Calculated properties

Crystal & Symmetry & System & Functional & Remark & Cell volume per atom [Å³/atom] \\
\hline
Cd2YPt & Cmcm & - & PET-OMat-S (machine-learned potential) & - & 22 \\
SnPt2S4Se2 & #156 & - & rev-vdW-DF2 & - & 21 \\
La4Os4AlGa & C2 & - & HSE06 & - & 23 \\
intermetallic Ca2Ag2ZnNi7 & #6 & - & r2SCAN & - & 14 \\
intermetallic InTa3Bi5 & #191 & - & PET-OMat-S (machine-learned potential) & - & 29 \\
intermetallic Sc2ZrIn & #123 & - & HSE06 & - & 23 \\
Ba3SrGe2O8 & #38 & - & r2SCAN & - & 14 \\
vanadium selenide V2Se3 & #12 & -1.6% uniaxial strain along [010] & rVV10 & - & 20 \\
NpH3 & P-3m1 & +3.6% biaxial strain in the (0001) plane & MACE-MPA-0 (machine-learned potential) & doubtful & 11 \\
intermetallic Au5Zn4Al & #123 & - & r2SCAN & - & 16 \\
indium gallium aluminum phosphide In3Ga2AlP6 & #6 & at 6 GPa & r2SCAN & - & 21 \\
hemusite (Cu6SnMoS8) & - & at 2 GPa & r2SCAN & - & 19 \\